First-principles data

interstitial O in amorphous Ga-Zn oxide (Ga:Zn = 1:2); HISS (remark: a learned potential made the glass; not checked against measurements, and a related check on crystals missed); SD of the (0/-2) CTL over sites 0.20 eV; standard deviation σ of the site-resolved (0/-2) charge-state transition levels referenced to the valence-band maximum 0.20 eV